Calculated properties

* gas-phase reaction Ru(PF3)4 → Ru(PF3)3 + PF3: ωB97M(2)//PBE0-D3(BJ) (remark: this method missed its lab check; a ground state's spin is unsure) enthalpy of bond dissociation at 298 K 188.0 kJ mol⁻¹
* non-crystalline Si2N2O, reaction Si-N + HF → Si-F + H-N of one molecule with one Si-N bond, at one 1.75 Å bond picked as typical, with the attacked Si bonded to 4 N, and the leaving N to 3 Si at angles of 109° and 121° to the bond: r2SCAN on r2SCAN+rVV10 geometries (remark: not checked against measurements; a learned potential made the glass) energy of the pre-reaction complex relative to the gas-phase molecule and the bare glass -0.24 eV
* gas-phase electron-impact dissociative ionization CaF + e⁻ → F⁺ + Ca + 2e⁻: CCSD(T)//ωB97X-D3(BJ) (remark: not checked against measurements) minimum energy thermochemically required for the reaction at 0 K 22.77 eV
* cobalt disilicide (space group Fm-3m, no. 225), Ge at the Si position: PBEsol + defect scattering theory (remark: not checked against measurements) specific residual resistivity (dilute limit) 0.158 μΩ cm per at.%
* bcc Mo Σ57 (227)[1-10] symmetric tilt grain boundary: RPBE (remark: the same calculation in r2SCAN missed its lab check) GB energy 1.964 J/m^2
* SiHI⁺ formation from gas-phase SiHFI (e⁻ + SiHFI → SiHI⁺ + F + 2e⁻): r2SCAN-D4//ωB97X-D3(BJ) (remark: not checked against measurements) minimum energy thermochemically required for the reaction at 0 K 13.83 eV
* cyclo-[CH2CH2CH2CHCH] on Al-terminated RuAl(100): RPBE//rev-vdW-DF2 (remark: the same calculation in rev-vdW-DF2 missed its lab check) Ead (negative = bound) -0.21 eV, ΔE_form (ref. CH4(g) and H2(g)) 5.16 eV
* surface reaction Al(acac)(ads) → Al(ads) + acac(ads) on Ni(111), acac: acetylacetonate: optB88-vdW//rev-vdW-DF2 (remark: this method puts whole depositions too far uphill) energy change of the surface reaction, each species adsorbed on its own 1.62 eV
* interstitial Sr in organosilicate glass (SiCOH) with a methyl-to-Si ratio of 1, charge +1, Fermi level at mid-gap, mean over cells' lowest sites: PBEsol on r2SCAN geometries (remark: not checked against measurements; the glass is a bond-switching model) insertion energy relative to bulk Sr 0.06 eV, solution energy referenced to the isolated Sr atom -1.75 eV
* ZrO2 in the tetragonal P42/nmc structure with Lu replacing 6.25% of the cations, charge-balanced by vacancies on 1.56% of the O sites, stress-free, one quasi-random Zr30Lu2O63 cell: DFT-r2SCAN (remark: not checked against measurements) average high-frequency dielectric constant ε∞ 5.01
* Sc-doped, O-deficient anatase TiO2 (2 Sc_Ti + 1 V_O in 12 f.u.), lowest arrangement found, stress-free, space group P1, the ideal anatase cell's axes a ≤ b, single domain at 0 K and fixed strain: r2SCAN+rVV10 with PBEsol's Born charges and ε∞ (remark: this method missed its lab check; the cell is polar, so this may be a frozen ferroelectric's response) dielectric constant along b between fields of ±1 MV/cm 50.1, change in b-axis polarization from 0 to 1 MV/cm, for the stiffer sign of the field 3.21 μC/cm2, energy-storage density W at E = 1 MV/cm (E ∥ b, stiffer polarity) 1.52 J/cm³, change in polarization on applying 1 MV/cm along the softer of the ±b directions 5.48 μC/cm2, ESD at 1 MV/cm along b (softer bias polarity) 3.05 J/cm³
* surface-hydroxylated m-HfO2(-111) (2.3 OH_t and 2.3 OH_br per nm²), Hf atom (bonded to 4 O, and to 2 O of the surface) of intact adsorbed Hf(OMe)4, coverage 0.76 per nm²: HSE06 ΔSCF on r2SCAN+rVV10 geometries (remark: not checked against measurements; a bond of the surface opens; less sure for a transition metal in a compound) core-level Hf 4f7/2 binding-energy shift (relative to Hf bonded to 4 O in gaseous Hf(OMe)4) -0.10 eV
* decomposition of MoO2Br2* to MoO2Br* + Br* over silicon-terminated tetragonal MoSi2(112) with preadsorbed oxygen (12.1 atoms/nm²), 1.24 nm² cell: harmonic transition-state theory on rev-vdW-DF2 (remark: this method missed its lab check on clean surfaces' barriers; the layer has a lower arrangement that the search missed; the surface itself rearranges; the layer rearranges into a higher form than its reference, and a lower one may exist; may include a further rebuilding of the surface) log10 of the reactive uptake coefficient at 300 °C, excluding site blocking by the layer -10.9
* boron nitride (space group F-43m, no. 216), interstitial H diffusion, path: the lowest for long-range travel, charge -1: DFT-r2SCAN (remark: not checked against measurements) migration energy Em at ΔV/V0 = -1.5% (hydrostatic) 1.454 eV, migration energy Em at ΔV/V0 = +1.5% (hydrostatic) 1.305 eV, Em at -2% biaxial (001) in-plane strain, most favourable orientation 1.377 eV, Em at +2% biaxial (001) in-plane strain, most favourable orientation 1.134 eV, diffusion barrier for the most favourable orientation under uniaxial [110] loading, strain -1% 1.296 eV, diffusion barrier for the most favourable orientation under uniaxial [110] loading, strain +1% 1.181 eV
* gallia (space group C2/m, no. 12), β-gallia-type structure, axes b < c < a, β = 104°, in tension along [001], other stresses relaxed: DFT-r2SCAN σ_true (tension, ε = 8.1%) 15.0 GPa, σ_true (tension, ε = 8.4%) 13.9 GPa, σ_true (tension, ε = 8.8%) 12.9 GPa, σ_true (tension, ε = 10%) 8.78 GPa
* α-cristobalite SiO2(101), θ(F) = 4.9 nm⁻², ligand transfer F* + NbCl5 → Cl* + NbFCl4, which hands Cl to a top Si atom (originally bonded to 3 O and 1 F), 1.63 nm² cell: r2SCAN+rVV10 (remark: not checked against measurements) adsorption energy before reaction (negative if bound) -0.48 eV, reaction energy at infinite separation of both reactants and products 0.29 eV, energy change from the separated reactants to the products as adsorbed, desorption not included -0.17 eV, product desorption energy 0.46 eV
* first intermediate of Si-N bond cleavage by H2F3⁻ in the silicon nitride cluster model Si(NH2)3-NHSiH3 in aqueous solution, 3 further explicit waters, etchant at 1 mol/L, associative path; at this point: adduct: ωB97M-V/SMD//B3LYP-D4 Si-N Wiberg bond order (bond to the leaving group) 0.75, central Si atomic charge (IAO) 1.76 e, intrinsic atomic orbital (IAO) charge of the departing nitrogen -1.19 e, Wiberg bond index (WBI) for the new Si-F bond 0.46
* the aqueous cleavage of the Y-O bond of YF2(H2O)-OY(OH)2(H2O) (a cluster model of Y2O3) by F⁻, 3 further explicit waters, etchant at 1 mol/L, an alternative to the lowest path found, a path on which the metal first binds the new group: LC-ωPBE-D3(BJ)/SMD//B3LYP-D4 (remark: this method missed its lab check; the metal has fewer neighbors than in many solids, so may react far more easily than its film; the metal may hold too few waters; ωB97M-V's barriers on metals are below measured ones; forms with a further bridge, which can be much lower, were left out) largest free energy barrier at 25 °C measured from the reactants or any preceding minimum 45.6 kJ mol⁻¹
* gas-phase dissociative ionization e⁻ + IMe → C5H7N2⁺ (SMILES [CH2]n1[c-][n+](C)cc1) + H + 2 e⁻, parent molecule: 1,3-dimethylimidazol-2-ylidene: ωB97M-V//ωB97X-D3(BJ) minimum energy thermochemically required for the reaction at 0 K 10.76 eV
* Ca and Ti co-doped wurtzite AlN (4.17% and 4.17% of cation sites, respectively), stress-free, one quasi-random Al44Ca2Ti2N48 cell: DFT-PBEsol (remark: the same calculation in r2SCAN+rVV10 missed its lab check) kt^2 9.0 %
* two H trapped at one O vacancy in amorphous In–Ga–Zn–O with an In:Ga:Zn cation ratio of 10:1:1, 7 sampled sites that can trap electrons, Fermi level at the conduction band minimum: DD-PBE0 (remark: a learned potential made the glass; not checked against measurements) share of sites most stable in charge state +2 100 %
* wurtzite GaN with Mg on 25% of the cation sites and Ta on 12.5% of the cation sites, stress-free, one quasi-random Ga30Mg12Ta6N48 cell, uniform polarization reversal through the layered hexagonal structure: DFT (LDA) (remark: the same calculation in r2SCAN+rVV10 missed its lab check; real films switch at far lower fields) theoretical intrinsic coercivity from the steepest slope of the polarization-reversal path, forward 20.8 MV/cm, Ec,int from the path's maximum slope, backward direction 20.0 MV/cm
* Al (space group Fm-3m), Cu-S pair (Cu on Al's site and S off-centre on a vacant Al site), 108-site supercell: RPBE on rescaled r2SCAN geometries (remark: not checked against measurements; takes r2SCAN's k-mesh correction, which is too large for this functional; may include binding to the vacancy beside S; may not be converged with the k-mesh; only an order of magnitude, with no vibrational entropy) base-10 logarithm of the mass-action constant for pair formation at 100 °C (dilute solution, concentrations per host atom) 2.1, base-10 logarithm of the mass-action constant for pair formation at 400 °C (dilute solution, concentrations per host atom) 1.7
* gaseous Ni(dmap)2, dmap: 1-dimethylamino-2-propoxide: ωB97M-V//ωB97X-D3(BJ) spin-splitting energy E(S = 1) − E(S = 0) 12.9 kJ mol⁻¹